DFT results

| formula | space group | case | functional | result |
|---|---|---|---|---|
| hexagonal gallium nitride | - | interstitial W, charge state +2, S = 1, approximately Cs symmetry | DD-PBE0 on HSE06 geometries | net unpaired spin on all gallium atoms combined 0.15 electrons; net unpaired spin on all nitrogen atoms combined 0.41 electrons; net unpaired spin on all tungsten atoms combined 1.45 electrons |
| beta-Ga2O3 | C2/m | Li on Ga's site next to Ti on Ga's site, charge 0, spin 1/2, on the Ga site with 4 O at a mean 1.84 Å and the Ga site with 6 O at a mean 2.00 Å, about C1 symmetry | DD-PBE0 on HSE06 geometries | net unpaired spin on all gallium atoms combined -0.02 electrons; net unpaired spin on all lithium atoms combined 0.00 electrons; net unpaired spin on all oxygen atoms combined 1.02 electrons; net unpaired spin on all titanium atoms combined 0.00 electrons |